Simulation summary

formula  case  functional  remark  result
freestanding (210)-oriented antipolar Pbca ZrO2 thin film with a thickness of 8 cation layers  orientation given for a 10.1 × 5.3 × 5.1 Å bulk cell, each surface carrying 6 adsorbed H2O per 74 Å²  r2SCAN on r2SCAN+rVV10 geometries  the same calculation in r2SCAN+rVV10 missed its lab check  surface energy (mean of both faces, relative to the crystal and free H2O at 0 K) -0.3 J m-2; ΔE per adsorbed H2O with respect to the clean film (negative when adsorption is favored) -1.516 eV
a free-standing (101) film of 8 cation layers cut from non-polar orthorhombic (Pbcn) Hf0.5Zr0.5O2  indexed on a 4.9 × 5.7 × 5.2 Å cell, Hf and Zr in alternate planes, with 2 H2O taken up on each face per 41 Å² cell  r2SCAN+rVV10  this method missed its lab check; it may have no barrier to the lower form; only metastable  surface energy (mean of both faces, relative to the crystal and free H2O at 0 K) 0.4 J m-2